Calculated properties

Compound	Space group	Case	Method	Remark	Result
Janus PtSSe	P3m1, No. 156	P dopant on a S site, sublattice concentration 1/9	PBE+D3(BJ)	-	density of states within about 0.4 eV of the Fermi energy 0.204 states/eV per atom
Al3 Rh1	Pm-3m, No. 221	Au dopant on a Rh site, sublattice concentration 1/8	PBEsol	-	density of states within about 0.4 eV of the Fermi energy 0.347 states/eV per atom
TiS2	P-3m1	As substituting for S, 1 in 18	LDA	-	density of states within about 0.4 eV of the Fermi energy 0.302 states/eV per atom
1T-nickel ditelluride	-	-	PW91	-	density of states within about 0.4 eV of the Fermi energy 0.540 states/eV per atom
A15 triniobium germanide	Pm-3n, No. 223	-	PBEsol	-	density of states within about 0.4 eV of the Fermi energy 1.091 states/eV per atom
Au1 Cu3 Pb2 Zr3	P-62m, No. 189	-	optB88-vdW	-	density of states within about 0.4 eV of the Fermi energy 0.460 states/eV per atom
Mn1 N2 Na4 S1	P4/mmm, No. 123	-	PBEsol	-	density of states within about 0.4 eV of the Fermi energy 0.300 states/eV per atom
Au4Pb2P3Sb	Cm	-	PBE	-	density of states within about 0.4 eV of the Fermi energy 0.368 states/eV per atom
Co2 Ni1 Si6	P-3m1, No. 164	neutral Co self-interstitial, 36 atoms/cell	PBE	-	density of states within about 0.4 eV of the Fermi energy 0.241 states/eV per atom
C2 Ge1 Si2 Sn1	I-4m2, No. 119	Sb dopant on a Sn site, sublattice concentration 1/5	PBE	-	density of states within about 0.4 eV of the Fermi energy 0.129 states/eV per atom
Pd2Pt2GeSi3	Pm	-	LAK	-	density of states within about 0.4 eV of the Fermi energy 0.236 states/eV per atom
antifluorite Mg2Sn	Fm-3m	neutral Sn-on-Mg antisite, 24-atom cell	PBE	-	density of states within about 0.4 eV of the Fermi energy 0.162 states/eV per atom
Al4 C4 Th1	I4/m, No. 87	neutral Al vacancy, 27 atoms/cell	PBEsol	-	density of states within about 0.4 eV of the Fermi energy 0.403 states/eV per atom
Al2 Cu1 Ir1	P4/mmm, No. 123	Zn dopant on an Al site, 25% Zn doping	PBEsol	-	density of states within about 0.4 eV of the Fermi energy 0.280 states/eV per atom
Fe3 Ge2 Mo1 W2	Pmmm, No. 47	-	PBEsol	-	density of states within about 0.4 eV of the Fermi energy 0.845 states/eV per atom; spin polarisation near the Fermi level -22.82 %; largest local magnetic moment (spin contribution) 2.384 Bohr magnetons
Ag3AsO4	P-43n	neutral O interstitial, 32-atom cell	PBEsol	-	density of states within about 0.4 eV of the Fermi energy 0.408 states/eV per atom
Ga1 In1 Te2	R-3m, No. 166	-	LDA	-	density of states within about 0.4 eV of the Fermi energy 0.425 states/eV per atom
Nb1 S4 Ta1	P6_3/mmc, No. 194	neutral S vacancy (next to 3 Nb), 36 atoms/cell	PBE+D3(BJ)	-	density of states within about 0.4 eV of the Fermi energy 0.547 states/eV per atom
C2 Ga13	R-3m, No. 166	-	r2SCAN	doubtful	density of states within about 0.4 eV of the Fermi energy 0.247 states/eV per atom
K1 P2	Fd-3m, No. 227	-	PBE	doubtful	density of states within about 0.4 eV of the Fermi energy 0.597 states/eV per atom
Pt4 S1 Te7	P3, No. 143	Bi dopant on a Te site (site 2 of 3), sublattice concentration 1/21	rVV10	-	density of states within about 0.4 eV of the Fermi energy 0.387 states/eV per atom
Ge1 Si2 Sn1	P3m1, No. 156	neutral Sn-on-Si antisite (next to 3 Ge and 1 Si), 32 atoms/cell	PBE	-	density of states within about 0.4 eV of the Fermi energy 0.091 states/eV per atom
Co2 Fe1 Ni3 Pd2	Pm, No. 6	-	PBEsol	-	density of states within about 0.4 eV of the Fermi energy 1.127 states/eV per atom; spin polarisation near the Fermi level -62.50 %; largest local magnetic moment (spin contribution) 2.774 Bohr magnetons; mixing energy relative to FeCo2Ni5 and FeCo2Pd5 in the Pm structure 51.73 meV/atom
TaNbN2	Imm2	O substituting for N (next to 4 Nb and 2 Ta), 1 in 16	r2SCAN	-	density of states within about 0.4 eV of the Fermi energy 0.080 states/eV per atom
Ti2GaAl	Pmmm	Cd substituting for Al, 25% Cd	BLYP	-	density of states within about 0.4 eV of the Fermi energy 0.831 states/eV per atom
NbMoS3Se	P3m1	P substituting for S (site 1 of 3), 1 in 12	optB88-vdW	doubtful: the cells may differ in a second way, such as a distortion that only some of them made, so their differences needn't come from the stated change	density of states within about 0.4 eV of the Fermi energy 0.435 states/eV per atom
In4BAs2Sb3	Cm	-	PBEsol	-	density of states within about 0.4 eV of the Fermi energy 0.108 states/eV per atom
MoSiC2	P3m1	-	rSCAN	-	density of states within about 0.4 eV of the Fermi energy 0.385 states/eV per atom
RhCuAl4	I422	-	PBE	-	density of states within about 0.4 eV of the Fermi energy 0.415 states/eV per atom
Se4 Ta1 W1	P-6m2, No. 187	-	r²SCAN+rVV10	-	density of states within about 0.4 eV of the Fermi energy 0.350 states/eV per atom
C5 Mo1 Si4	P3m1, No. 156	Ga dopant on a Si site (site 4 of 4), sublattice concentration 1/16	PBEsol	-	density of states within about 0.4 eV of the Fermi energy 0.164 states/eV per atom
CsCl-type AgLi	Pm-3m, No. 221	-	LDA	-	density of states within about 0.4 eV of the Fermi energy 0.274 states/eV per atom